First-principles data

Calculations on the (010) surface of HfGeN2O (space group Cc) (9.3 Å film) with DFT-PBEsol (remark: doubtful: the cells may differ in a second way, such as a distortion that only some of them made, so their differences needn't come from the stated change) yield a VBM depth below vacuum of 4.59 eV.

With AM05, we obtain for a neutral Zr-on-Bi antisite in tetragonal Zr₂BiO₂ (space group I4/mmm) (cell size N_atoms = 25) a density of states within about 0.4 eV of the Fermi energy of 0.480 states/eV per atom.

With HISS, we obtain for the (110) tetragonal Ta₅Mo surface (space group P4/mmm) (9.2 Å thick film) a theoretical band gap E_g of 0.00 eV.

With rev-vdW-DF2, we obtain for a neutral Pd vacancy (site 3 of 5) in tetragonal Pd₁₂AuIn₃ (space group P4/mmm) (supercell size: 32 atoms, reference: pure elements) (remark: doubtful: it includes the strain energy of another functional's geometry) an E_f of 1.08 eV.